First-principles data

At the rev-vdW-DF2 level, Al(CH3)2Cl* + ZrCl4* → Al(CH3)2Cl2* + ZrCl3* over Al-terminated ZrAl3(110) in the D0_23 structure (remark: the saddle is only one stage's, and another may be higher; DFT didn't follow the whole path) shows a Zr-Cl distance in the transition state (breaking bond) of 3.28 Å, a Al-Cl distance in the transition state (forming bond) of 2.31 Å, a magnitude of the transition state's imaginary frequency (rigid slab) of 64 cm-1, a net Bader charge on the adsorbate in the transition state of -1.67 e and a zero-point correction to the forward barrier of -0.01 eV.